{"compound": "Zn2SnO4", "space_group": "P4_122, #91", "system": "silver interstitial defect", "method": "HSE06 hybrid DFT", "remark": "a lower state may be missing; the guest may have taken a host atom's site; this method missed its lab check", "upper limit of the stable charge-state range [e]": 3}
{"compound": "AuAl2", "space_group": "Fm-3m, #225", "system": "magnesium incorporated on the gold sublattice, element-rich limits at μi = μi(pure element) or where a vacancy formation energy reaches zero, other compounds neglected", "method": "RPBE on r2SCAN geometries", "remark": "not checked against measurements", "dissolution energy of Mg from bulk Mg (Au-rich) [eV]": 2.91, "dissolution energy of Mg from bulk Mg (Al-rich) [eV]": 1.65}
{"compound": "isolated Ag adatom at the A-type step (square microfacet) of Os(0001)", "method": "r2SCAN+rVV10", "energy at the lower step edge relative to the terrace [eV]": -0.766}
{"compound": "an O vacancy with added NH near the interface of SiO2 on the polar faces of 4H-SiC (model 3)", "system": "0.8 Å into the amorphous SiO2 from interface 1, the Si face, (0001), of 4H-SiC against SiO2", "method": "HISS", "remark": "one site in one model; the carrier is trapped on other atoms nearby; the passivant doesn't stay bonded at the defect; its rebonding leaves an atom further out short of a bond; not checked against measurements", "NH-radical binding energy (bound if >0), q = -1 before and after binding [eV]": 5.17}
{"compound": "Ru(0001), with a quarter layer of O in hcp hollows (2×2)", "system": "band of the Si-O stretch of O bonded to three Ru and Si (mixed with the symmetric Ru-O stretch of O bonded to three Ru and Si; one mode per cell) at the reacting site after the step SiMe3(NMe2) → SiMe3* + NMe2*, 1.0 nm² cell", "method": "DFT (PBEsol)", "remark": "such values missed their lab check in r2SCAN+rVV10; the product may have lower forms", "harmonic vibrational frequency [cm-1]": 781}
{"compound": "reaction MoF6* + SiCl3* → MoF5* + SiCl3F* on hexagonal MoSi2(10-11) with Si termination", "method": "harmonic transition-state theory on optB88-vdW//rev-vdW-DF2", "remark": "the same calculation in rev-vdW-DF2 missed its lab check on barriers; the surface itself rearranges; only an estimate, as no saddle converged; further bonds break past the saddle", "log10(kf/s⁻¹) at 200 °C, per site at unit coverages": 0.9, "log10(kf/s⁻¹) at 300 °C, per site at unit coverages": 2.9, "log10(kf/s⁻¹) at 400 °C, per site at unit coverages": 4.2, "log10(k_rev/s⁻¹) at 300 °C, per site at unit coverages": -0.8}
{"compound": "fourth intermediate in the aqueous cleavage of the Si-O bond of Si(NH2)2(OH)-OSiH3 (a cluster model of silicon oxynitride) by water (helped by NH3)", "system": "3 further explicit waters, etchant at 1 mol/L, associative path; at this point: adduct", "method": "ωB97M-V/SMD//B3LYP-D4", "WBI of the Si–O bond to the leaving group": 0.66, "IAO partial charge of the central Si [e]": 1.84, "intrinsic atomic orbital (IAO) charge of the departing oxygen [e]": -1.02}
{"compound": "the reaction Cu(cyclo[CCHCHCHCH])* → Cu* + cyclo[CCHCHCHCH]* on Cu(111)", "method": "harmonic transition-state theory on optB88-vdW//rev-vdW-DF2", "remark": "the same calculation in rev-vdW-DF2 missed its lab check on barriers", "log10(k_rev/s⁻¹) at 300 °C, per site at unit coverages": 12.0}
{"compound": "am-HfO2 with a surface OH concentration of 6.7 per nm²", "system": "Cl atom (bonded to Si, and to Hf of the surface; one of 2 alike) of intact adsorbed SiMe2Cl2, surface coverage 0.84 nm⁻²", "method": "r2SCAN+rVV10", "remark": "one small patch, and a learned potential made the glass; at best metastable, as a reacted form is lower; a bond of the surface opens", "internuclear distance of the chlorine-silicon bond [Å]": 2.39, "Cl–Hf(surf) bond length [Å]": 2.97, "vertical offset Δz from the highest non-H atom of the pre-adsorption surface [Å]": -1.3}
{"compound": "GaN", "system": "complex formed by a gallium monovacancy and boron incorporated on the gallium sublattice, most stable geometry for each charge state", "method": "r2SCAN meta-GGA", "remark": "the spin is unsure; not checked against measurements", "lowest eigenvalue of the elastic dipole tensor in charge state 0 (positive for lattice expansion) [eV]": -15.2, "intermediate principal elastic dipole component, charge 0 (sign convention: positive = expansive) [eV]": -14.4, "maximum eigenvalue of the elastic dipole tensor Pij for q = 0 (positive = expansive) [eV]": -8.5}
{"compound": "CH2OH adsorbate on the Si termination of HfSi(210) (axis convention b < c < a)", "method": "optB88-vdW//rev-vdW-DF2", "remark": "the same calculation in rev-vdW-DF2 missed its lab check", "ΔEf (vs. CH4(g), H2O(g), H2(g)) [eV]": 0.90}
{"compound": "amorphous In-Ga oxide (In:Ga = 1:2)", "system": "O atom (neighbours Ga at 1.87 Å (which has 4 O), In at 2.06 Å (7 O), In at 2.18 Å (6 O); 3.84 Å from the defect) at an O vacancy (charge 0; the missing O was bonded to 1 In and 2 Ga; nearest metals Ga at 1.5 Å, In at 1.5 Å, Ga at 2.5 Å, Ga at 3.3 Å and In at 3.4 Å), 1 eV broadening, energy scale calibrated to ZnO's measured peak", "method": "LAK with a full core hole on r2SCAN geometries", "remark": "such values missed their lab check; a learned potential made the glass", "rising-edge energy at 0.25 Mb in the O K-edge absorption spectrum [eV]": 532.38, "normalized first moment of the O K-edge XAS spectrum over 528–548 eV [eV]": 538.21, "O K-edge XAS peak position (1st of 2 peaks) [eV]": 534.0, "energy position of oxygen K-edge XANES peak 2 of 2 [eV]": 536.4}
{"compound": "bromine-terminated silicon (100) in the 2×1 reconstruction (one Br at each end of every dimer)", "system": "one impact of a neutral 25 eV Ne atom, normal incidence, aim point 0.1 Å from the highest-lying Si, line–atom distances 0.77 Å (Br, 2.1 Å above top) and 0.10 Å (Si, at top), 0 K slab, depth = distance below the highest host atom, negative when above", "method": "r2SCAN molecular dynamics", "remark": "one trajectory, not a mean", "projectile depth after 27.1 fs [Å]": -2.82, "projectile depth after 33.1 fs [Å]": -2.81, "projectile depth after 42.5 fs [Å]": -3.17, "projectile depth after 49.8 fs [Å]": -3.70, "projectile depth after 63.7 fs [Å]": -4.74, "projectile depth after 70.6 fs [Å]": -5.26}
{"compound": "amorphous In-Ga-Zn oxide (In:Ga:Zn = 3:1:1)", "system": "O atom (bonded to 2 In, 1 Ga and 1 Zn; 3.96 Å from the defect) at an O vacancy (charge 0; the missing O was bonded to 1 In and 2 Ga; nearest metals In at 1.5 Å, Ga at 1.6 Å, Ga at 2.4 Å, Zn at 2.7 Å and In at 3.4 Å)", "method": "r2SCAN meta-GGA", "remark": "not checked against measurements; a learned potential made the glass; with the core hole its sign may differ", "O 1s BE shift (initial state only) vs. mean O BE of the defect-free film [eV]": 0.56, "initial-state contribution to the O 1s binding energy shift, referenced to the same atom with no defect present [eV]": -0.26}
{"compound": "bare rutile SnO2(110)", "system": "etch step *Sn + *OH + HBr(g) → *Sn-Br + H2O(g) (HBr turning OH into H2O; once the site has reacted with 1 HBr), 1.29 nm² cell", "method": "r2SCAN+rVV10", "remark": "sensitive to the slab's thickness", "outward surface dipole change per cell from before to after the step, with any gas-phase product removed [e Å]": -0.27}
{"compound": "zinc blende Al0.75Sc0.25N co-doped with 8.33% Mg and 8.33% Ti on the cation sites", "system": "stress-free, Al28Sc12Ti4Mg4N48 SQS supercell, one configuration", "method": "r2SCAN+rVV10", "remark": "not checked against measurements", "cell length a [Å]": 4.536}